CdI2-type silicon disulfide in P3̄m1, Se_Si center, 1 in every 9 substituted by PET-OMat-S+D3(BJ) (machine-learned potential) -> energy of substitution 2.8 eV
γ′-TaCo₃, Bi_Ta center, 1 in every 8 substituted by optB88-vdW (remark: doubtful: it includes the strain energy of another functional's geometry) -> energy of substitution 4.3 eV
Pb5Sn3Te8 in Cmmm, Na substituting for Pb (site 3 of 3), 1 in 10 by PBEsol (remark: doubtful: the cell isn't fully relaxed) -> energy of substitution -0.4 eV
Mg₆GaSn in P4/mmm, Ge_Sn center, 1 in every 8 substituted by r2SCAN -> energy of substitution 0.2 eV
CaYNi₂As₂ in P3̄m1, Zr_Ca center, 1 in every 4 substituted by HSE06 -> energy of substitution -0.1 eV
monoclinic Ba₂BiSbO₆, Zn_Bi center, 1 in every 4 substituted by rev-vdW-DF2 (remark: doubtful: it includes the strain energy of another functional's geometry) -> energy of substitution 0.6 eV
CaGeTe₂ in R3̄m, Sb_Te center, 1 in every 14 substituted by MACE-MPA-0 (machine-learned potential) -> energy of substitution 1.0 eV
Rh4CuAl3 in Pmmm, Li substituting for Cu, 1 in 4 by PBEsol -> energy of substitution -0.5 eV
In₂GaP₃ in R3, Pb_In center (site 2 of 2), 1 in every 16 substituted by SevenNet-0 (machine-learned potential) -> energy of substitution 1.0 eV
Y₄Sb₃Bi in Pm3̄m, Se_Bi center, 1 in every 4 substituted by LDA (remark: doubtful: it includes the strain energy of another functional's geometry) -> energy of substitution -2.0 eV
MgAuBiTe₃ in P2₁/m, Na_Mg center, 1 in every 4 substituted by HSE06 -> energy of substitution -0.5 eV
A15 Nb3Ge in Pm-3n, V substituting for Nb, 1 in 24 by PBEsol -> energy of substitution 0.2 eV
ordered Cd₀.₇₅Zn₀.₂₅Se₀.₂₅Te₀.₇₅ in Pmm2, Ga_Cd center (next to 1 Se and 3 Te), 1 in every 12 substituted by HSE06 (remark: doubtful: it includes the strain energy of another functional's geometry) -> energy of substitution 1.3 eV
K₂ZnGe₂O₆ in C222₁, In_Zn center, 1 in every 4 substituted by r2SCAN -> energy of substitution 1.7 eV
VCoGe in F-43m, As substituting for Ge, 1 in 8 by r2SCAN+rVV10 -> energy of substitution 0.1 eV
ordered Sr₀.₅Ca₀.₅Si₂ in P3̄m1, Sc_Ca center, 1 in every 4 substituted by r2SCAN-L -> energy of substitution 0.6 eV
TaNbMoCr in F4̄3m, W_Mo center, 1 in every 8 substituted by r2SCAN+SOC (remark: doubtful: it includes the strain energy of another functional's geometry) -> energy of substitution 0.3 eV
ordered Sn₀.₅Si₃Ge₁.₅C₂ in P1, Al_Si center (site 1 of 6), 1 in every 18 substituted by r2SCAN -> energy of substitution -1.8 eV
epsilon-indium sulfide, Bi_S center, 1 in every 18 substituted by HSE06 (remark: doubtful: it includes the strain energy of another functional's geometry) -> energy of substitution 2.9 eV
Pt3Si in Pnma, Ge substituting for Si, 1 in 8 by PBEsol -> energy of substitution 0.9 eV
Rb3SbF6 in R3, Zn substituting for Sb, 1 in 4 by AM05 (remark: doubtful: it includes the strain energy of another functional's geometry) -> energy of substitution 0.9 eV
nickel in Fm3̄m, Ta_Ni center, 1 in every 27 substituted by LDA (remark: doubtful: it includes the strain energy of another functional's geometry) -> energy of substitution -1.3 eV
Na₁₀SrSn₁₂ in I4̄3m, K_Na center (4-fold site), 1 in every 20 substituted by BEEF-vdW (remark: doubtful: it includes the strain energy of another functional's geometry) -> energy of substitution -0.1 eV
6H-zinc sulfide, Ge_S center (site 1 of 3), 1 in every 24 substituted by r2SCAN -> energy of substitution 4.5 eV
LiSrBi in P4/nmm, Zn_Li center, 1 in every 8 substituted by r2SCAN+SOC -> energy of substitution 1.5 eV
GeSe2 in C2/m, Cl substituting for Se, 1 in 24 by rVV10 -> energy of substitution -0.3 eV
gamma-GaSe in R3m, V substituting for Se (site 2 of 2), 1 in 14 by r2SCAN+rVV10 (remark: doubtful) -> energy of substitution 4.1 eV
ilmenite-type zinc metastannate, Ca_Zn center, 1 in every 8 substituted by r2SCAN-L (remark: doubtful: it includes the strain energy of another functional's geometry) -> energy of substitution -3.5 eV
Cu₂CdSiS₂Se₂ in C2, Hg_Cd center, 1 in every 4 substituted by HSE06 (remark: doubtful: it includes the strain energy of another functional's geometry) -> energy of substitution 1.0 eV
MgCu₄Sn in F4̄3m, Zn_Sn center, 1 in every 4 substituted by r2SCAN -> energy of substitution 0.5 eV
Pb₃Cd₂S₅ in C2/m, Sb_Pb center (site 1 of 2), 1 in every 9 substituted by r2SCAN -> energy of substitution 2.1 eV
MgAg₂SnTe₄ in I4̄, Pb_Ag center (site 2 of 2), 1 in every 8 substituted by PET-OMat-S (machine-learned potential) -> energy of substitution 0.2 eV